First-principles data

GGA-PBEsol run on PtCuZn4 (space group C2/m) (remark: without LO-TO splitting) finished: ω_max(Γ) = 210 1/cm
PBEsol+SOC run on Mg₂FeIr₄Ge₃ (space group P4̄m2) finished: net magnetic moment μ = 0.3 μB per atom
r²SCAN run on Au₂In₂S₃Te (space group C2) finished: average volume per atom = 27 A^3/atom
PET-OMat-S (machine-learned potential) run on Fe13Ge3 (space group Pm-3m) finished: average volume per atom = 12 A^3/atom
r²SCAN run on Pb₅SnSe₆ (space group P3̄m1), +2% (112̄0) biaxial strain finished: energy difference ΔE with respect to the unstrained lattice = 6.765 meV atom⁻¹, half-trace of the in-plane stress tensor (compression negative) = 1.827 GPa
GGA-PBEsol run on BaAl₂ZrO₆ (space group R32), at a pressure of 6 GPa finished: average volume per atom = 10 A^3/atom
HSE run on Ba₂CuOsO₆ (space group I4/m) (remark: doubtful: the run may have ended in a false, metastable or unconverged electronic or spin state) finished: maximum site-projected spin moment = 1.374 μB
HSE run on AlPTe₂Se₂ (space group P1) finished: Debye temperature from elastic constants = 172.0 K
mBEEF run on Hf₃Zr₃PtSb₂ (space group P6̄2m) finished: enthalpy of formation = -0.8 eV/atom
GGA-PBEsol run on URuGa₅ (space group P4/mmm), uniaxial strain ∥ [001]: +1.6% finished: average volume per atom = 18 A^3/atom
DFT-LDA run on Be₂PN₃ (space group Cmc2₁) finished: computed bandgap energy = 4.8 eV
MACE-MPA-0 (machine-learned potential) run on Ta6FeSb2 (space group P-62m) finished: C44 = 92.00 GPa, ν_VRH = 0.354, polycrystalline P-wave velocity = 4.621 km s⁻¹, vt (polycrystal) = 2.198 km s⁻¹, Debye temperature from elastic constants = 280.9 K
PET-MAD-S 1.6 (machine-learned potential) run on In4NP2As (space group P3m1) finished: bulk modulus = 71 GPa
HSE run on CdZnPbSe₄ (space group I4̄) finished: average volume per atom = 29 A^3/atom
GGA-PBEsol run on Ta₄AlW₅ (space group P4/mmm), -2.4% (100) biaxial strain finished: computed bandgap energy = 0.0 eV
GGA-PBEsol run on kyanite (Al₂SiO₅) (space group P1̄), -2.4% uniaxial deformation along [100], cell otherwise fixed finished: mh* (harmonic average over directions) = 2.520 m_0, energy difference ΔE with respect to the unstrained lattice = 6.671 meV atom⁻¹, σ (uniaxial, tension positive) = -9.390 GPa